Computed values

In6P5As (space group #21), neutral interstitial hydrogen, 24-atom supercell, elemental reference states / PBE+D3(BJ) (remark: doubtful: it includes the strain energy of another functional's geometry) / formation energy: 1.56 eV
SrHfSb2 (space group R-3m), Si substituting for Sb, 1 in 14 / SevenNet-0 (machine-learned potential) / substitution energy: 0.93 eV
CuIn5Se8 (space group #216) / DFT-PBEsol (remark: doubtful: the average over energy may be far from the value at the Fermi level itself, and can even change the other way) / density of states within about 0.4 eV of the Fermi level: 0.270 states/eV per atom
1T-hafnium diselenide, isolated sheet, number of layers: 1 / PBE+rVV10L / ionization potential: 5.49 eV